First-principles data

With r²SCAN, we obtain for the (100) surface of NaLiRh5CuAu4In20 [Cm] (remark: on the NaRhAuIn4 side of (100), with the saddle 0.03 eV below the gas) a barrier to splitting gaseous CO2 in r2SCAN of 0.00 eV.
Calculations on the (110) surface of InBi [F-43m] with r²SCAN (remark: on (110), C next to In, O to Bi and In) yield a barrier to splitting gaseous CO2 in r2SCAN of 1.81 eV, a barrier to splitting adsorbed CO2 in r2SCAN of 1.95 eV, a transition-state energy for splitting CO2 in r2SCAN of 1.81 eV and an energy of CO2's fragments side by side in r2SCAN of 1.61 eV.